Calculated properties

- aluminum nitride, Be-C pair (Be_Al–C_N), charge -1, spin 1/2, about C3v symmetry, nucleus: Al with 4 N at 1.89 to 1.93 Å, 2.94 Å from the atom with the most spin: r2SCAN on HSE06 geometries (remark: the isotropic part lacks core polarization) ²⁷Al isotropic hyperfine coupling constant -1.41 MHz, b(²⁷Al) = (A_∥ − A_iso)/2 0.36 MHz